Formula	Space group	Case	Method	Remark	Result
CdZn2SeTe2	P3m1, trigonal	-	Stillinger-Weber (force field)	without LO-TO splitting	highest-frequency Γ mode without LO–TO splitting 301 cm⁻¹
WMo	Pmm2, orthorhombic	-	PET-OMAD-S (machine-learned potential)	-	atomic volume 16 Å³/atom
Al4Sb3P	P-43m, cubic	-	PBE	-	lattice parameter along the a axis 6.045 Å; density 3.790 g/cc; average nearest-neighbor distance 2.541 Å; Sb–neighbour distance averaged over the 4 closest atoms 2.673 Å
SnGeSe2	Pmc21	sheet, 1 layer	rSCAN	doubtful	electron affinity (EA) 3.7 eV